Simulation summary

[PET-OMat-S (machine-learned potential)] TaNbWRu₉ (P3m1): mixing enthalpy with respect to P3̄m1 TaNb₂Ru₉ and P3̄m1 TaW₂Ru₉ = -2.679 meV/atom